## amorphous ZrO2 network, one Ne atom, lowest-energy site in one cell, centered 2.18 Å from the nearest atom of the pristine glass, shortest contact Ne–O 2.39 Å
r2SCAN+rVV10 results
remark: not checked against measurements; a learned potential made the glass
solution energy (from the free gas, negative if bound): 0.57 eV
zero-point correction to the solution energy: 0.04 eV

## single Ca interstitial in H-free a-SiOC containing 9% C, charge state q = 0, lowest-energy site per supercell, averaged over supercells
PBEsol on r2SCAN geometries results
remark: not checked against measurements; the glass is a bond-switching model; charge or spin leaves the guest in some cells
solution energy (against bulk Ca): -1.53 eV
solution energy (against a free Ca atom): -3.64 eV

## copper dialuminide (space group I4/mcm), bound P–vacancy pair, with the vacancy on the Al site,, P coordination: 2 Cu + 4 Al, vacancy E_f included, P ref.: PH3 with H2 evolved, Al ref.: pure element
r²SCAN results
remark: not checked against measurements
solution energy (without zero-point energy): 0.58 eV
solution energy (with zero-point energy): 0.38 eV

## an extra Ba atom in amorphous Si3N4, charge 0, mean over cells' lowest sites
HSE06 on r2SCAN geometries results
remark: not checked against measurements; a learned potential made the glass; the guest binds to a flaw of the glass in some cells
solution energy (against a free Ba atom): -3.60 eV

## added Ge atom in organosilicate glass (SiCOH), methyl-to-silicon ratio 2:3, charge state q = 0, lowest-energy site per supercell, averaged over supercells
r²SCAN results
remark: not checked against measurements; the glass is a bond-switching model
solution energy (against bulk Ge): 1.90 eV
solution energy (against a free Ge atom): -1.98 eV

## hydrogen-free silicon oxycarbide glass with 9 atomic percent carbon (simulated as Si42C10O64), one H2 molecule, lowest-energy site in one cell, centered 2.92 Å from the nearest atom of the pristine glass, shortest contact H–O 2.63 Å
PBE0-D3(BJ) on r2SCAN+rVV10 geometries results
remark: not checked against measurements; the glass is a bond-switching model
solution energy (from the free gas, negative if bound): -0.15 eV

## Pb_i in amorphous SiO2, +2 charge state, Fermi level at the middle of the gap, averaged over supercells using the most stable site in each
HSE06 on r2SCAN geometries results
remark: not checked against measurements; a learned potential made the glass
solution energy (against a free Pb atom): -0.89 eV

## ruthenium monosilicide (space group Pm-3m), bound Cl–vacancy pair, with the vacancy on the Ru site,, Cl coordination: 6 Si + 2 Ru, vacancy E_f included, Cl ref.: HCl with H2 evolved, Ru ref.: pure element
RPBE on rescaled r2SCAN geometries results
remark: not checked against measurements
solution energy (without zero-point energy): 7.01 eV
solution energy (with zero-point energy from r2SCAN): 7.01 eV

## interstitial Rh atom in fluorinated silicate glass (SiOF) containing 7% F, charge state q = 0, lowest-energy site per supercell, averaged over supercells
HSE06 on r2SCAN geometries results
remark: not checked against measurements; the glass is a bond-switching model
solution energy (against a free Rh atom): -0.57 eV

## titanium monosilicide (space group Pnma), bound O–vacancy pair, with the vacancy on the Si site,, O coordination: 5 Ti, incl. E_f(V_Si) vs. elemental Si, O source: O2 gas
PBEsol on rescaled r2SCAN geometries results
remark: not checked against measurements
solution energy (without zero-point energy): -1.51 eV
solution energy (with zero-point energy from r2SCAN): -1.49 eV

## extra copper atom in a bond-switched, ordinary-density glassy SiO2 model, +2 charge state, Fermi level at the middle of the gap, averaged over supercells using the most stable site in each
HSE06 on r2SCAN geometries results
remark: not checked against measurements; the glass is a bond-switching model
solution energy (against a free Cu atom): 0.90 eV

## W_i in amorphous Ta75Si25, starting positions at the largest voids, after relaxation, mean over sites
RPBE on r2SCAN geometries results
remark: not checked against measurements; a learned potential made the glass
solution energy (against bulk W): 1.38 eV